Calculated properties

InGaZnO4 (amorphous), O atom (bonded to 3 In and 1 Zn; 2.39 Å from the defect) at interstitial H (charge -1; as H on metal; nearest metals Ga at 1.6 Å, In at 2.5 Å, In at 2.8 Å, In at 3.1 Å and Ga at 3.2 Å); r2SCAN meta-GGA (remark: not checked against measurements; a learned potential made the glass; usually not the lowest form at this charge; without the cell's charged background, about 0.2 eV higher per unit of positive charge; with the core hole its sign may differ); O 1s BE shift (initial state only) vs. mean O BE of the defect-free film: -0.27 eV; initial-state contribution to the O 1s binding energy shift, referenced to the same atom with no defect present: -0.30 eV